DFT-PBEsol run on SnPdBa (001) surface [P213, no. 198], 14.2 Å thick film finished: vacuum work function = 3.4 eV
DFT-r2SCAN run on Ca2Nb2O7 [Fd-3m], Sb substituting for Nb, 1 in 8 finished: calculated largest Eg near the Fermi energy = 2.086 eV, calculated highest occupied to lowest unoccupied eigenvalue gap = 2.086 eV; vs expt.: undoped Ca2Nb2O7 (phase not stated): band gap 4.3 eV (powder)
BEEF-vdW run on InY4Se3 (100) surface [I4/mmm, no. 139], 14.5 Å thick film finished: electronic DOS in a window of about ±0.2 eV centered on the Fermi energy = 0.324 states/eV per atom
HISS run on Al2AsSb [Cm, no. 8] finished: electronic DOS in a window of about ±0.4 eV centered on the Fermi energy = 0.219 states/eV per atom
r²SCAN+D3(BJ) run on Ca2AlTaO6 [P21/c], N substituting for O (site 1 of 3), 1 in 24 finished: energy of substitution = 5.5 eV
AM05 run on GeS2 (germanium disulfide) [I-42d, no. 122], Pt incorporated on the Ge sublattice, 1/10 substitution finished: net spin magnetisation per cell = 1.999 μ_B, largest local magnetic moment (spin contribution) = 0.572 μ_B
rVV10 run on ZnSn2O3 [Pmn21, no. 31], neutral O vacancy (next to 2 Sn and 1 Zn), relative to the pure elements, supercell of 24 atoms finished: energy of formation = 3.4 eV
sX-LDA run on RhSbS [P213, no. 198] finished: calculated direct band gap = 1.613 eV
DFT-r2SCAN run on AlAuSr2 (11-20) surface [R3m, no. 160], 9.0 Å thick film finished: vacuum work function = 2.9 eV
PET-OMAD-S (machine-learned potential) run on HfPdCuGa [F-43m] finished: lowest zone-center optical phonon frequency (negative if imaginary) = 109.2 cm-1
PET-MAD-S 1.6 (machine-learned potential) run on Ga6PAs2Sb3 [P1, no. 1], Si incorporated on the Sb sublattice (site 3 of 3), 1/6 substitution finished: energy of substitution = 0.5 eV
DFT-PBEsol run on AgBS2 [C2/c] finished: average electron effective mass = 0.70 m0